DFT results

When F3NbO (Cmcm, no. 63) is calculated with HSE06, the calculated electronic band gap is 4.04 eV.